Simulation summary

cyclo[C(CH(CH3)2)CHCC(CH3)(O)CHCH](ads) + O(ads) → cyclo[C(CH(CH2)(CH3))CHCC(CH3)(O)CHCH](ads) + OH(ads) on Ru(10-15) / harmonic transition-state theory on rev-vdW-DF2 (remark: this method missed its lab check on barriers) / log10(k_f/s⁻¹) at 200 °C, per site at unit coverages: -1.0 / log10(k_f/s⁻¹) at 300 °C, per site at unit coverages: 1.4 / log10(k_f/s⁻¹) at 400 °C, per site at unit coverages: 3.0 / log10 of the reverse reaction rate per site in s⁻¹ at unit coverages and 300 °C: 1.0
dissociation of adsorbed cyclo[CH(O)CH2CHCHCHCH] into cyclo[CCH2CH(O)CHCHCH]* and H* on Mo(110) / harmonic transition-state theory on rev-vdW-DF2 (remark: this method missed its lab check on barriers) / log10 of the forward rate constant in s⁻¹ at 200 °C: 8.1 / log10 of the forward rate constant in s⁻¹ at 300 °C: 9.0 / log10 of the forward rate constant in s⁻¹ at 400 °C: 9.6 / log10 of the reverse reaction rate per site in s⁻¹ at unit coverages and 300 °C: 4.7
the reaction Rh(MeCp)(chd)* → Rh(cyclo[CH2CHCHCHCHCH])(MeCp)* + H* on Rh(211), chd: 1,3-cyclohexadiene / harmonic transition-state theory on RPBE//rev-vdW-DF2 (remark: DFT didn't follow the whole path) / log10 of the forward rate constant in s⁻¹ at 200 °C: 12.7 / log10 of the forward rate constant in s⁻¹ at 300 °C: 12.8 / log10 of the forward rate constant in s⁻¹ at 400 °C: 12.8 / base-10 logarithm of the reactive sticking coefficient at 300 °C: -5.2
the reaction CHCCHCHCHC* → CCHCHCHC* + CH* on Ir(111) / harmonic transition-state theory on r2SCAN+rVV10//rev-vdW-DF2 (remark: the same calculation in rev-vdW-DF2 missed its lab check on barriers) / log10 of the forward rate constant in s⁻¹ at 200 °C: 2.4 / log10 of the forward rate constant in s⁻¹ at 300 °C: 4.5 / log10 of the forward rate constant in s⁻¹ at 400 °C: 5.9 / log10 of the reverse reaction rate per site in s⁻¹ at unit coverages and 300 °C: -2.0